At the LDA level, hexagonal Ta3V2CN4 (space group P-6m2, hexagonal) shows a calculated bandgap energy of 0.00 eV. At the mBJ level, rhombohedral Mg3N2 (magnesium nitride) (space group R-3c, rhombohedral) (+1% uniaxial strain along [0001], other dimensions held) shows a calculated bandgap energy of 2.47 eV. Experimentally, unstrained Mg3N2 (anti-bixbyite, Ia-3) has a band gap of 2.8 eV. According to DD-RSH-CAM, Rb2SeBr4 (space group I4/mmm) (-1% biaxial strain in the (110) plane) has a calculated bandgap energy of 4.33 eV. At the optB88-vdW level, monoclinic HfW2MoSi4 (hafnium tungsten molybdenum silicide) (space group Pm, monoclinic) shows a calculated bandgap energy of 0.00 eV.